{"formula": "RuAl", "sg": "Pm-3m", "case": "free-standing 0.42 nm thick (110) film, 2 atomic layers", "xc": "r2SCAN", "Fermi-level DOS per atom [states/(eV atom)]": 0.868}